hafnium tungsten zirconium silicide (HfWZr2Si4) [Pm, #6]
functional: LAK
density of states N(E) averaged over approximately EF ± 0.2 eV: 0.428 states/eV per atom

YGa2 intermetallic [P6/mmm, #191], ε = +3% along [0001], all other strain components zero
functional: LAK
density of states N(E) averaged over approximately EF ± 0.2 eV: 0.366 states/eV per atom
average Fermi velocity: 6.940 10⁵ m/s
E_strained − E_unstrained: 4.659 meV atom⁻¹
applied uniaxial stress (σ > 0 for tension): 3.284 GPa

Rh6PtNi intermetallic [P-6m2, #187]
functional: BLYP
density of states N(E) averaged over approximately EF ± 0.2 eV: 1.718 states/eV per atom
DOS spin polarization near EF: -2.69 %
largest on-site spin moment: 0.808 μB

CoOSZn [P3m1, #156]
functional: DFT-PBEsol
density of states N(E) averaged over approximately EF ± 0.2 eV: 0.651 states/eV per atom
average Fermi velocity: 1.432 10⁵ m/s
DOS spin polarization near EF: -84.56 %
largest on-site spin moment: 2.415 μB

Cu2Al3 [P-3m1]
functional: DFT-PBEsol
density of states N(E) averaged over approximately EF ± 0.2 eV: 0.252 states/eV per atom

Co6PtNi intermetallic [P4/mmm, #123]
functional: DFT (LDA)
density of states N(E) averaged over approximately EF ± 0.2 eV: 1.176 states/eV per atom
DOS spin polarization near EF: -62.92 %
largest on-site spin moment: 1.695 μB

Cd3STe2 [P-3m1]
functional: revPBE
density of states N(E) averaged over approximately EF ± 0.2 eV: 0.260 states/eV per atom

Ta2Nb3CN4 [Amm2]
functional: DFT-r2SCAN
density of states N(E) averaged over approximately EF ± 0.2 eV: 0.313 states/eV per atom

NbSnS4, sheet, +0.75% uniaxial strain in its plane, at right angles to a shortest lattice vector
functional: DFT (LDA)
density of states N(E) averaged over approximately EF ± 0.2 eV: 0.442 states/eV per atom
E_strained − E_unstrained: 0.456 meV atom⁻¹
uniaxial membrane stress (negative in compression): 0.532 N/m

hafnium tantalum boride (HfTaB2) [P4/mmm, #123]
functional: rev-vdW-DF2
density of states N(E) averaged over approximately EF ± 0.2 eV: 0.319 states/eV per atom
average Fermi velocity: 7.706 10⁵ m/s

yttrium titanium oxide (YTiO3) [Pm-3m, #221], cell parameters taken from YAlO3
functional: DFT-PBE
density of states N(E) averaged over approximately EF ± 0.2 eV: 0.323 states/eV per atom
largest on-site spin moment: 0.000 μB
experiment: unstrained YTiO3 (Pnma): ordered moment = 0.77 μB (powder, for Ti, low temperature, neutron diffraction)

silver antimonide (Ag3Sb) [Pm-3m, #221]
functional: PW91
density of states N(E) averaged over approximately EF ± 0.2 eV: 0.288 states/eV per atom

tin diselenide [P63/mmc, #194]
functional: PBE+D3
density of states N(E) averaged over approximately EF ± 0.2 eV: 0.402 states/eV per atom

rock-salt ScBi [Fm-3m], -0.5% uniaxial strain along [111]
functional: DFT-PBE
density of states N(E) averaged over approximately EF ± 0.2 eV: 0.195 states/eV per atom
average Fermi velocity: 6.448 10⁵ m/s
E_strained − E_unstrained: 0.124 meV atom⁻¹
applied uniaxial stress (σ > 0 for tension): -0.283 GPa

indium [R-3m, #166]
functional: DFT-PBEsol
remark: doubtful: the k-mesh, or the interpolation on it, may be too coarse
density of states N(E) averaged over approximately EF ± 0.2 eV: 0.494 states/eV per atom
average Fermi velocity: 11.51 10⁵ m/s

Ag2CuSn intermetallic [P21/m, #11], -1.2% (001) biaxial strain
functional: DFT-PBE
remark: doubtful: the k-mesh, or the interpolation on it, may be too coarse
density of states N(E) averaged over approximately EF ± 0.2 eV: 0.260 states/eV per atom